formula & symmetry & method & result & experimental value \\
\hline
CaF6Ti & Fm-3m & r²SCAN & density 2.40 g/cm³; cohesive energy 5.42 eV/atom & - \\
InPd2Tb2 & P4/mbm & r²SCAN & density 9.74 g/cm³; energy above competing phases -17 meV/atom; states at Fermi level 0.47 per eV per atom & - \\
NNaSn & P6_3mc & optB86b-vdW & density 4.86 g/cm³; energy above competing phases 16 meV/atom & - \\
SrBi & P63/mmc & PBE & density 6.10 g/cm³; energy above competing phases 5 meV/atom; cohesive energy 2.91 eV/atom; states at Fermi level 0.31 per eV per atom & - \\
D019 Cd3Mg & - & r²SCAN & density 7.17 g/cm³; energy above competing phases -10 meV/atom; states at Fermi level 0.25 per eV per atom & - \\
LuMgPd & P-62m & r²SCAN & density 8.23 g/cm³; energy above competing phases -12 meV/atom; cohesive energy 4.06 eV/atom; states at Fermi level 0.65 per eV per atom & - \\
F6PtZn & R-3 & r²SCAN & density 6.32 g/cm³; energy above competing phases -85 meV/atom; cohesive energy 3.51 eV/atom & density 6.31 g/cm³ (LiSbF6 type, powder) \\
MgO8P2Si & C2/m & r²SCAN & density 3.36 g/cm³; cohesive energy 5.62 eV/atom & - \\
enargite-type Cu3PSe4 & - & r²SCAN & density 5.47 g/cm³; energy above competing phases -24 meV/atom; cohesive energy 3.35 eV/atom & - \\
CCl4Ti4 & P-3m1 & optB86b-vdW & density 3.77 g/cm³; energy above competing phases 0 meV/atom; states at Fermi level 0.26 per eV per atom & - \\
BaSrTi2O6 & R3m & r2SCAN+rVV10 & density 5.61 g/cm³; energy above competing phases 9 meV/atom; cohesive energy 6.61 eV/atom & - \\
kravtsovite (Ag2PdS) & - & r²SCAN & density 8.46 g/cm³; energy above competing phases 38 meV/atom; cohesive energy 3.39 eV/atom; states at Fermi level 0.10 per eV per atom & - \\
FeP4 & C2/c & PBE & density 4.07 g/cm³; energy above competing phases 12 meV/atom; cohesive energy 4.16 eV/atom & FeP4 (monoclinic, P21/c): density 4.133 g/cm³ \\
K2O8V2Zr & P-3 & r²SCAN & density 2.85 g/cm³; energy above competing phases 13 meV/atom; cohesive energy 5.84 eV/atom & - \\
BaO4Y2 & Pnma & r²SCAN & density 5.77 g/cm³; energy above competing phases -29 meV/atom; cohesive energy 6.68 eV/atom & - \\
B3 AlAs & - & r²SCAN & density 3.70 g/cm³; energy above competing phases -626 meV/atom; cohesive energy 3.86 eV/atom & density 3.76 g/cm³ (zincblende), cohesive energy 179 kcal/mol (zincblende) \\